DFT results

r2SCAN gives Sc6CoAl2 (P-62m) an electrons per atom (filled shells, Sc 3d) of 1.8, a band centre from the Fermi level (filled shells, Sc 3d) of -1.24 eV, an electrons per atom (filled shells, Co 3d) of 7.9, a band centre from the Fermi level (filled shells, Co 3d) of -1.83 eV, an electrons per atom (filled shells, Al 3p) of 2.7 and a band centre from the Fermi level (filled shells, Al 3p) of -1.76 eV. r2SCAN gives Sr2Rh4PdSn3 (P-4m2) an electrons per atom (filled shells, Sn 5p) of 2.8 and a band centre from the Fermi level (filled shells, Sn 5p) of -3.03 eV. r²SCAN+rVV10 predicts that CuPd2F11 (Ibam) has an electrons per atom (filled shells, Cu 3d) of 9.1, a band centre from the Fermi level (filled shells, Cu 3d) of -2.01 eV, an electrons per atom (filled shells, Pd 4d) of 7.5, a band centre from the Fermi level (filled shells, Pd 4d) of -3.84 eV, an electrons per atom (filled shells, F 2p) of 5.5 and a band centre from the Fermi level (filled shells, F 2p) of -2.83 eV. r2SCAN predicts that olivine-type NaTbGeO4 has an electrons per atom (filled shells, O 2p) of 5.0 and a band centre from the valence band top (filled shells, O 2p) of -1.61 eV. r2SCAN predicts that LaCuAu11 (C2/m) has an electrons per atom (filled shells, La 5d) of 2.0, a band centre from the Fermi level (filled shells, La 5d) of -3.56 eV, an electrons per atom (filled shells, La 4f) of 0.2, a band centre from the Fermi level (filled shells, La 4f) of -2.66 eV, an electrons per atom (filled shells, Cu 3d) of 9.8 and a band centre from the Fermi level (filled shells, Cu 3d) of -2.54 eV. r2SCAN gives MgRuSb (Pnma) an electrons per atom (filled shells, Ru 4d) of 7.8, a band centre from the Fermi level (filled shells, Ru 4d) of -2.16 eV, an electrons per atom (filled shells, Sb 5s) of 1.6, a band centre from the Fermi level (filled shells, Sb 5s) of -10.34 eV, an electrons per atom (filled shells, Sb 5p) of 3.7 and a band centre from the Fermi level (filled shells, Sb 5p) of -4.01 eV. r2SCAN gives Sc4SiTe (C2/c) an electrons per atom (filled shells, Sc 3d) of 2.0, a band centre from the Fermi level (filled shells, Sc 3d) of -1.46 eV, an electrons per atom (filled shells, Si 3p) of 3.2, a band centre from the Fermi level (filled shells, Si 3p) of -2.93 eV, an electrons per atom (filled shells, Te 5s) of 1.7 and a band centre from the Fermi level (filled shells, Te 5s) of -12.81 eV. r2SCAN gives LaIrO5 (P-1) an electrons per atom (filled shells, La 5d) of 1.1, a band centre from the Fermi level (filled shells, La 5d) of -3.45 eV, an electrons per atom (filled shells, La 4f) of 0.2, a band centre from the Fermi level (filled shells, La 4f) of -2.43 eV, an electrons per atom (filled shells, Ir 5d) of 5.8 and a band centre from the Fermi level (filled shells, Ir 5d) of -5.70 eV. r²SCAN+rVV10 gives C16H19NO3 (P-1) an electrons per atom (filled shells, N 2p) of 3.2 and a band centre from the valence band top (filled shells, N 2p) of -5.17 eV. r²SCAN+U predicts that PbGa2UBr8 (P2/m) has an electrons per atom (filled shells, U 6d) of 2.2, an electrons per atom (filled shells, U 5f) of 2.8, a band centre from the valence band top (filled shells, U 5f) of -1.17 eV, an electrons per atom (filled shells, Br 4p) of 5.3 and a band centre from the valence band top (filled shells, Br 4p) of -2.37 eV. r2SCAN gives WNi4Pd3 (I4/mmm) an electrons per atom (filled shells, W 5d) of 4.9, a band centre from the Fermi level (filled shells, W 5d) of -3.69 eV, an electrons per atom (filled shells, Ni 3d) of 8.8, a band centre from the Fermi level (filled shells, Ni 3d) of -1.93 eV, an electrons per atom (filled shells, Pd 4d) of 9.3 and a band centre from the Fermi level (filled shells, Pd 4d) of -3.45 eV. r2SCAN gives Ba6In2P (P2_1/c) an electrons per atom (filled shells, Ba 5p) of 6.0, a band centre from the Fermi level (filled shells, Ba 5p) of -14.34 eV, an electrons per atom (filled shells, In 5s) of 1.7, a band centre from the Fermi level (filled shells, In 5s) of -4.80 eV, an electrons per atom (filled shells, In 5p) of 3.2 and a band centre from the Fermi level (filled shells, In 5p) of -0.66 eV. r2SCAN predicts that Rh2CoGa (P4/mmm) has an electrons per atom (filled shells, Rh 4d) of 8.4, a band centre from the Fermi level (filled shells, Rh 4d) of -2.97 eV, an electrons per atom (filled shells, Co 3d) of 7.5, a band centre from the Fermi level (filled shells, Co 3d) of -3.42 eV, an electrons per atom (filled shells, Ga 4s) of 1.1 and a band centre from the Fermi level (filled shells, Ga 4s) of -7.83 eV. r2SCAN predicts that ordered Hf0.5Zr0.5Nb (Cmm2) has an electrons per atom (filled shells, Hf 5d) of 3.0, a band centre from the Fermi level (filled shells, Hf 5d) of -1.40 eV, an electrons per atom (filled shells, Zr 4d) of 3.1, a band centre from the Fermi level (filled shells, Zr 4d) of -1.31 eV, an electrons per atom (filled shells, Nb 4d) of 4.3 and a band centre from the Fermi level (filled shells, Nb 4d) of -1.63 eV. r2SCAN predicts that Cs2U3OsO12 (R-3m) has an electrons per atom (filled shells, Cs 5p) of 5.9, a band centre from the Fermi level (filled shells, Cs 5p) of -8.48 eV, an electrons per atom (filled shells, U 6d) of 1.6, a band centre from the Fermi level (filled shells, U 6d) of -4.91 eV, an electrons per atom (filled shells, U 5f) of 2.5 and a band centre from the Fermi level (filled shells, U 5f) of -3.21 eV. r²SCAN+rVV10 gives C15H18FeLiN (P-1) an electrons per atom (filled shells, H 1s) of 0.7 and a band centre from the valence band top (filled shells, H 1s) of -6.60 eV. r2SCAN predicts that Ba2InGa3Al4 (P-4m2) has an electrons per atom (filled shells, Ba 5p) of 5.9, a band centre from the Fermi level (filled shells, Ba 5p) of -13.76 eV, an electrons per atom (filled shells, In 5s) of 1.1, a band centre from the Fermi level (filled shells, In 5s) of -5.92 eV, an electrons per atom (filled shells, In 5p) of 2.3 and a band centre from the Fermi level (filled shells, In 5p) of -3.20 eV. r2SCAN gives ZrTi3In3 (P6_3/m) an electrons per atom (filled shells, Zr 4d) of 3.2, a band centre from the Fermi level (filled shells, Zr 4d) of -1.76 eV, an electrons per atom (filled shells, Ti 3d) of 2.9, a band centre from the Fermi level (filled shells, Ti 3d) of -1.22 eV, an electrons per atom (filled shells, In 5s) of 1.1 and a band centre from the Fermi level (filled shells, In 5s) of -6.14 eV. r2SCAN gives NaLi2In6 (Immm) an electrons per atom (filled shells, In 5s) of 1.1, a band centre from the Fermi level (filled shells, In 5s) of -5.76 eV, an electrons per atom (filled shells, In 5p) of 2.2 and a band centre from the Fermi level (filled shells, In 5p) of -2.76 eV. r2SCAN gives SrRuIn4 (Pmma) an electrons per atom (filled shells, Ru 4d) of 7.6, a band centre from the Fermi level (filled shells, Ru 4d) of -1.67 eV, an electrons per atom (filled shells, In 5s) of 1.2, a band centre from the Fermi level (filled shells, In 5s) of -5.38 eV, an electrons per atom (filled shells, In 5p) of 2.1 and a band centre from the Fermi level (filled shells, In 5p) of -2.73 eV. r²SCAN+rVV10 gives CsAg3ZrSe4 (P-43m) an electrons per atom (filled shells, Cs 5p) of 6.0, a band centre from the valence band top (filled shells, Cs 5p) of -7.89 eV, an electrons per atom (filled shells, Ag 4d) of 9.9, a band centre from the valence band top (filled shells, Ag 4d) of -3.19 eV, an electrons per atom (filled shells, Zr 4d) of 2.9 and an electrons per atom (filled shells, Se 4p) of 4.8. r2SCAN gives MoIrP (Pnma) an electrons per atom (filled shells, Mo 4d) of 5.4, a band centre from the Fermi level (filled shells, Mo 4d) of -3.09 eV, an electrons per atom (filled shells, Ir 5d) of 7.8, a band centre from the Fermi level (filled shells, Ir 5d) of -4.46 eV, an electrons per atom (filled shells, P 3p) of 3.4 and a band centre from the Fermi level (filled shells, P 3p) of -6.40 eV. r2SCAN gives Y8Pt3Se4S (R-3m) an electrons per atom (filled shells, Y 4d) of 2.0, a band centre from the Fermi level (filled shells, Y 4d) of -3.11 eV, an electrons per atom (filled shells, Pt 5d) of 9.0, a band centre from the Fermi level (filled shells, Pt 5d) of -3.72 eV, an electrons per atom (filled shells, Se 4p) of 4.7 and a band centre from the Fermi level (filled shells, Se 4p) of -4.34 eV. r²SCAN+U gives Zn2NiTeO6 (C2/c) an electrons per atom (filled shells, Zn 3d) of 9.9, a band centre from the valence band top (filled shells, Zn 3d) of -5.03 eV, an electrons per atom (filled shells, Ni 3d) of 8.2, a band centre from the valence band top (filled shells, Ni 3d) of -2.56 eV, an electrons per atom (filled shells, Te 5s) of 0.7 and a band centre from the valence band top (filled shells, Te 5s) of -10.39 eV. r²SCAN+rVV10 predicts that SrAgBi (Pnma) has an electrons per atom (filled shells, Ag 4d) of 9.9, a band centre from the Fermi level (filled shells, Ag 4d) of -5.32 eV, an electrons per atom (filled shells, Bi 6s) of 1.8, a band centre from the Fermi level (filled shells, Bi 6s) of -11.36 eV, an electrons per atom (filled shells, Bi 6p) of 4.6 and a band centre from the Fermi level (filled shells, Bi 6p) of -2.62 eV. r2SCAN predicts that Hf3PtAu2Zn3 (P-62m) has an electrons per atom (filled shells, Zn 3d) of 9.9 and a band centre from the Fermi level (filled shells, Zn 3d) of -7.35 eV. r²SCAN+U predicts that Mn3Pa2O8 (C2/m) has an electrons per atom (filled shells, O 2p) of 4.8 and a band centre from the valence band top (filled shells, O 2p) of -3.72 eV. r²SCAN+U gives Rb2La2PuO6 (C2/m) an electrons per atom (filled shells, Pu 6d) of 1.4, a band centre from the valence band top (filled shells, Pu 6d) of -2.87 eV, an electrons per atom (filled shells, Pu 5f) of 4.8, a band centre from the valence band top (filled shells, Pu 5f) of -1.08 eV, an electrons per atom (filled shells, O 2p) of 4.8 and a band centre from the valence band top (filled shells, O 2p) of -2.20 eV. r2SCAN predicts that NbFe2B (Cmcm) has an electrons per atom (filled shells, Nb 4d) of 4.3, a band centre from the Fermi level (filled shells, Nb 4d) of -2.75 eV, an electrons per atom (filled shells, Fe 3d) of 6.7, a band centre from the Fermi level (filled shells, Fe 3d) of -2.66 eV, an electrons per atom (filled shells, B 2p) of 2.7 and a band centre from the Fermi level (filled shells, B 2p) of -4.07 eV. r2SCAN gives Sc4Pt3Cu (R-3m) an electrons per atom (filled shells, Sc 3d) of 1.8, a band centre from the Fermi level (filled shells, Sc 3d) of -2.83 eV, an electrons per atom (filled shells, Pt 5d) of 9.0, a band centre from the Fermi level (filled shells, Pt 5d) of -3.94 eV, an electrons per atom (filled shells, Cu 3d) of 9.7 and a band centre from the Fermi level (filled shells, Cu 3d) of -3.25 eV. r2SCAN gives HfTi2InB (P4/mmm) an electrons per atom (filled shells, In 5p) of 2.7, a band centre from the Fermi level (filled shells, In 5p) of -2.22 eV, an electrons per atom (filled shells, B 2p) of 2.7 and a band centre from the Fermi level (filled shells, B 2p) of -2.58 eV. r²SCAN+rVV10 predicts that Rb2SrSn2Te4 (C2/m) has an electrons per atom (filled shells, Rb 4p) of 6.0, a band centre from the valence band top (filled shells, Rb 4p) of -11.81 eV, an electrons per atom (filled shells, Sn 5s) of 1.7, a band centre from the valence band top (filled shells, Sn 5s) of -6.54 eV, an electrons per atom (filled shells, Sn 5p) of 2.2 and an electrons per atom (filled shells, Te 5s) of 1.8.